First-principles data

Crystal	Symmetry	Case	Method	Remark	Result
TiFe<sub>5</sub>Co<sub>6</sub>	#10	+2.25% [001]/[010] shear strain	MACE-MPA-0 (machine-learned potential)	-	energy relative to the unstrained cell 2.498 meV/atom; shear stress 2.978 GPa
InGaAlP<sub>3</sub>	#44	(001)-plane biaxial strain: +3%, cell clamped out of plane	GFN1-xTB (tight binding)	-	energy relative to the unstrained cell 19.14 meV/atom; mean in-plane stress, positive in tension 4.124 GPa
YAg<sub>4</sub>In	#216	(001)-plane biaxial strain: -1.5%, cell clamped out of plane	LDA	-	energy relative to the unstrained cell 6.970 meV/atom; mean in-plane stress, positive in tension -4.101 GPa
Ca<sub>2</sub>OsH<sub>6</sub>	#225	under biaxial strain of +1% in the (110) plane	PBE	-	energy relative to the unstrained cell 0.840 meV/atom; mean in-plane stress, positive in tension 1.212 GPa
Cu2ZnSnO4	P-3m1	+1.5% biaxial strain in the (0001) plane	SevenNet-0 (machine-learned potential)	-	energy relative to the unstrained cell 2.374 meV/atom; mean in-plane stress, positive in tension 1.844 GPa
CdMn<sub>3</sub>Se<sub>4</sub>	#156	under biaxial strain of +0.8% in the (0001) plane	MACE-MPA-0 (machine-learned potential)	-	energy relative to the unstrained cell 0.764 meV/atom; mean in-plane stress, positive in tension 0.555 GPa
Hf<sub>3</sub>Ti<sub>2</sub>Ga<sub>3</sub>	#193	under biaxial strain of -1.2% in the (0001) plane	LDA	-	energy relative to the unstrained cell 5.071 meV/atom; mean in-plane stress, positive in tension -3.969 GPa
ZnCdHg<sub>2</sub>S<sub>2</sub>Te<sub>2</sub>	#156	under biaxial strain of -2% in the (0001) plane	LDA	-	energy relative to the unstrained cell 6.917 meV/atom; mean in-plane stress, positive in tension -1.986 GPa
InAl<sub>2</sub>N<sub>3</sub>	#36	uniaxial strain ∥ [001]: +1.5%	PET-OMat-S (machine-learned potential)	-	energy relative to the unstrained cell 1.963 meV/atom; uniaxial stress, positive in tension 3.485 GPa
Ir<sub>2</sub>PtNiSi<sub>4</sub>	#6	(100)-plane biaxial strain: +2.4%, cell clamped out of plane	SevenNet-0 (machine-learned potential)	-	energy relative to the unstrained cell 17.26 meV/atom; mean in-plane stress, positive in tension 7.676 GPa
SnGa<sub>2</sub>O<sub>4</sub>	#40	+4.5% [001]/[100] shear strain	GFN1-xTB (tight binding)	doubtful: it relaxed to a cell whose proportions differ from the given one's by over 8%	energy relative to the unstrained cell -13.52 meV/atom; shear stress 2.984 GPa
Sc<sub>2</sub>InAl<sub>3</sub>N<sub>6</sub>	#8	under biaxial strain of -4.5% in the (001) plane	PBEsol	-	energy relative to the unstrained cell 59.60 meV/atom; mean in-plane stress, positive in tension -19.15 GPa
Sn<sub>2</sub>GeSi<sub>5</sub>	#160	under biaxial strain of +1% in the (100) plane	PET-OMat-S (machine-learned potential)	-	energy relative to the unstrained cell 2.100 meV/atom; mean in-plane stress, positive in tension 1.371 GPa
NiAs-type nickel(II) telluride	-	(0001)-plane biaxial strain: -1.5%, cell clamped out of plane	SevenNet-l3i5 (machine-learned potential)	-	energy relative to the unstrained cell 6.602 meV/atom; mean in-plane stress, positive in tension -3.951 GPa
GeSiO<sub>4</sub>	#82	under biaxial strain of +0.75% in the (001) plane	PBE	-	energy relative to the unstrained cell 0.058 meV/atom; mean in-plane stress, positive in tension 0.311 GPa
Ti<sub>2</sub>MoVSi<sub>4</sub>	#25	under biaxial strain of -1.5% in the (010) plane	PET-OMAD-S (machine-learned potential)	-	energy relative to the unstrained cell 4.867 meV/atom; mean in-plane stress, positive in tension -4.030 GPa
FePtNi4	P3m1	-1% biaxial strain in the (0001) plane	EAM (force field)	-	energy relative to the unstrained cell 2.528 meV/atom; mean in-plane stress, positive in tension -3.603 GPa
Ga<sub>3</sub>AlN<sub>4</sub>	#8	uniaxial strain ∥ [001]: +1.5%	SevenNet-0 (machine-learned potential)	-	energy relative to the unstrained cell 1.995 meV/atom; uniaxial stress, positive in tension 3.743 GPa
CaCu<sub>2</sub>O<sub>2</sub>	#141	uniaxial strain ∥ [110]: +0.8%	PBE	-	energy relative to the unstrained cell -0.027 meV/atom
NaLaScNbO<sub>6</sub>	#12	uniaxial strain ∥ [100]: +2%	r²SCAN	-	energy relative to the unstrained cell 3.508 meV/atom; uniaxial stress, positive in tension 4.468 GPa
BaSrHfTiO<sub>6</sub>	#216	under biaxial strain of -2.25% in the (001) plane	MACE-MPA-0 (machine-learned potential)	-	energy relative to the unstrained cell 15.53 meV/atom; mean in-plane stress, positive in tension -8.561 GPa
In2PBr	Pmn21	+3% uniaxial strain along [100]	PBE+D3(BJ)	-	energy relative to the unstrained cell 3.993 meV/atom; uniaxial stress, positive in tension 1.395 GPa
FeB-type hafnium monosilicide	-	uniaxial [100] strain of +2%, laterally clamped	r²SCAN	doubtful	energy relative to the unstrained cell 5.154 meV/atom
SrZrN<sub>2</sub>	#166	under biaxial strain of -2.4% in the (0001) plane	PET-MAD-S 1.6 (machine-learned potential)	-	energy relative to the unstrained cell 20.41 meV/atom; mean in-plane stress, positive in tension -9.723 GPa
Al<sub>2</sub>PAs	#156	uniaxial strain ∥ [0001]: +2%	PET-OMAD-S (machine-learned potential)	-	energy relative to the unstrained cell 3.415 meV/atom; uniaxial stress, positive in tension 2.524 GPa
6H-Ba<sub>4</sub>Ta<sub>2</sub>O<sub>9</sub>	#176	under biaxial strain of -2.4% in the (0001) plane	PBEsol	-	energy relative to the unstrained cell 9.636 meV/atom; mean in-plane stress, positive in tension -3.778 GPa
tungsten disulphide	-	free-standing 2D crystal, in-plane strain: -2%, biaxial	GFN1-xTB (tight binding)	-	energy relative to the unstrained cell 10.20 meV/atom; mean in-plane stress, positive in tension -2.746 N/m
MoW<sub>3</sub>S<sub>2</sub>Se<sub>6</sub>	-	free-standing 2D crystal, in-plane strain: -1.5%, biaxial	GFN1-xTB (tight binding)	-	energy relative to the unstrained cell 5.349 meV/atom; mean in-plane stress, positive in tension -1.894 N/m
NbRu3O8	Cmmm	-3% uniaxial strain along [100]	MACE-MPA-0 (machine-learned potential)	-	energy relative to the unstrained cell 6.849 meV/atom; uniaxial stress, positive in tension -6.624 GPa
LaNiSi	#109	under biaxial strain of -3% in the (001) plane	MACE-MPA-0 (machine-learned potential)	-	energy relative to the unstrained cell 10.93 meV/atom; mean in-plane stress, positive in tension -2.779 GPa
Ag<sub>2</sub>Ga<sub>2</sub>SeS<sub>3</sub>	#1	under biaxial strain of +1.2% in the (001) plane	SevenNet-l3i5 (machine-learned potential)	doubtful	energy relative to the unstrained cell 1.498 meV/atom; mean in-plane stress, positive in tension 0.854 GPa
tetragonal thallium indium ditelluride	#140	+1.5% [100]/[001] shear strain	PET-OMAD-S (machine-learned potential)	-	energy relative to the unstrained cell 0.299 meV/atom; shear stress 0.201 GPa